compound, symmetry, case, functional, result
Ca2Pt4Zn3Ga, P-4m2, "neutral Pt vacancy (site 1 of 3), 30-atom cell", AM05, mean density of states in a window of roughly ±0.4 eV centred on E_F 0.345 states/eV per atom
Ti₆CO₂, P-31m, -, SCAN+rVV10, mean density of states in a window of roughly ±0.4 eV centred on E_F 0.758 states/eV per atom
Sr₈PtBi₅, I-4, "V_Bi[0] center (site 1 of 2), periodic cell with 28 atoms", HSE, mean density of states in a window of roughly ±0.4 eV centred on E_F 0.180 states/eV per atom
VGeO₄, I-4, "Vac_Ge[0] center, periodic cell with 30 atoms", GGA-PBEsol, mean density of states in a window of roughly ±0.4 eV centred on E_F 0.154 states/eV per atom; spin polarisation in the vicinity of the Fermi level 48.44 %; net spin magnetic moment per cell 1 μ_B; largest on-site spin moment 0.684 μ_B